When K$_5$PS (space group P4/mmm, #123) is calculated with DFT-PBEsol (remark: doubtful: two programs disagree under PBEsol), the ε(0) is 15.2. When strontium zinc oxide (SrZnO$_2$) (space group R$\bar{3}$m, #166) (-2% biaxial strain in the (10-10) plane) is calculated with DFT-r2SCAN, the ε(0) is 6.3. We ran DFT-PBEsol on LiNbO3-type zinc metagermanate (space group R3c, #161) (+3.6% shear strain between [1-100] and [11-20]) and found that its ε(0) is 19.1. We ran DFT-PBEsol on ordered Hg$_{0.2}$Zn$_{0.8}$S (space group I$\bar{4}$, #82) (+0.8% biaxial strain in the (001) plane) and found that its ε(0) is 10.8.